W₃Ti in Immm | r2SCAN | bulk modulus B: 256 GPa
Cu₉Ge in P2₁/m | r2SCAN | volume per atom: 11.8 Å3/atom